First-principles data

- trigonal InMgRbCl6 (P312): HSE06+BSE electron–hole binding energy of the lowest direct excitonic state 1.597 eV, energy of the first bright exciton 3.990 eV, n_BSE(589 nm) 1.794
- cubic Ni2Si (Fm-3m): DFT (r2SCAN) ρ_calc 6.627 g/cm3, average nearest-neighbor distance 2.279 Å, unit-cell parameter a 5.263 Å, average Ni-site bond length (4 nearest neighbors) 2.279 Å; vs lab value: Ni2Si (orthorhombic, Pnma): density = 7.4 g/cm³ (298 K)
- monoclinic Zn2Rb2OS2 (C2/m): r²SCAN+rVV10 (remark: doubtful: it includes the strain energy of another functional's geometry) E_form -1.39 eV/atom
- trigonal Hf2S (P-3m1): DFT-PBEsol K_0 147 GPa
- TaZn2Al (P4/mmm): hybrid DFT (HSE06) (remark: without LO-TO splitting) maximum zone-center phonon frequency (no LO-TO splitting) 321 1/cm
- cubic Tl2PdF6 (Fm-3m), [110] axis strained by -2.25%, remaining dimensions unchanged: HSE03 computed band gap E_g 2.58 eV
- trigonal CdPb2I6 (P-31m), (0001) biaxial strain, ε = -1.5%: PET-OMAD-S+D3(BJ) (machine-learned potential) (remark: without LO-TO splitting) maximum zone-center phonon frequency (no LO-TO splitting) 128 1/cm
- tetragonal NiIr5 (P4/mmm), (110) biaxial strain, ε = -1%: DFT (r2SCAN) softest optical mode frequency at q = 0 (negative if unstable) 81.33 1/cm